We ran r2SCAN+rVV10 on Cs$_{2}$SrMgAs$_{2}$ [P$\bar{4}$m2] and found that its computed direct gap E$_{g}$^dir is 1.57 eV.

We ran DFT-r2SCAN on Ti8VGe2 [C2/m] and found that its Fermi-level DOS projected onto Ti 3d orbitals (per eV per Ti atom) is 0.91, its Fermi-level DOS projected onto V 3d orbitals (per eV per V atom) is 0.55, its Fermi-level DOS projected onto Ge 4s orbitals (per eV per Ge atom) is 0.013 and its Fermi-level DOS projected onto Ge 4p orbitals (per eV per Ge atom) is 0.13.

We ran r2SCAN+rVV10 on Rb$_{3}$Y$_{2}$HfS$_{6}$ [C2/m] and found that its ΔH$_{f}$ is -2.0 eV/atom.

When BaCa$_{2}$Mg$_{3}$ [P4/mmm] is calculated with DFT-r2SCAN, the absorptive part of the interband relative permittivity at 0.5 eV is 67, the absorptive part of the interband relative permittivity at 0.75 eV is 26, the absorptive part of the interband relative permittivity at 1 eV is 13, the absorptive part of the interband relative permittivity at 1.25 eV is 12, the absorptive part of the interband relative permittivity at 1.5 eV is 11 and the absorptive part of the interband relative permittivity at 2 eV is 12.

We ran r2SCAN shifted to the HSE06 gap on KBS$_{4}$O$_{12}$Cl$_{4}$ [Cc] and found that its long-wavelength refractive index is 1.56, its optical dielectric constant is 2.42, its refractive index at a wavelength of 589 nm is 1.57, its birefringence Δn at long wavelengths is 0.050, its refractive-index anisotropy at 589 nm is 0.055 and its constringence is 58.

When ErScS$_{3}$ [Pnma] is calculated with DFT-r2SCAN, the Er 5d orbital occupancy per atom is 1.8, the Sc 3d orbital occupancy per atom is 1.6, the S 3p orbital occupancy per atom is 4.8 and the normalized first moment of the occupied S 3p projected density of states about the VBM is -2.29 eV.

When Zr$_{3}$Pd$_{12}$Ag [P4/mmm] is calculated with DFT-r2SCAN, the Zr 4d orbital occupancy per atom is 2.8, the band center ε_4d − E$_{F}$ of occupied Zr states is -3.16 eV, the Pd 4d orbital occupancy per atom is 9.3, the band center ε_4d − E$_{F}$ of occupied Pd states is -2.92 eV, the Ag 4d orbital occupancy per atom is 9.8 and the band center ε_4d − E$_{F}$ of occupied Ag states is -4.09 eV.

We ran DFT-r2SCAN on Ni$_{12}$P$_{5}$ [I4/m] and found that its average Bader volume per Ni atom is 10.0 Å3 and its average Bader volume per P atom is 12.7 Å3.